Simulation summary

## AuSb2GaTe5 (space group P-3m1), +4.5% shear strain between [0001] and [1-100]
rVV10 results
mean nearest-neighbour (NN) spacing: 2.985 Å
min. Te–1NN distance: 2.898 Å
longest Te bond length in the first coordination shell: 3.233 Å

## ordered Ga0.75Al0.25N (space group R-3m)
DFT (PBE) results
remark: doubtful
directional harmonic mean hole mass ⟨1/mh*⟩⁻¹: 0.726 m_e

## ordered Sc0.5In0.25Al0.25N (space group R-3m), 20% unlike-species pairs, R-3m ordering
DFT (PBEsol) results
volume: 10.8 Å^3/atom

## Nb2MoGe2Si4 (space group Cm)
DFT (PBE) results
formation energy: -0.38 eV per atom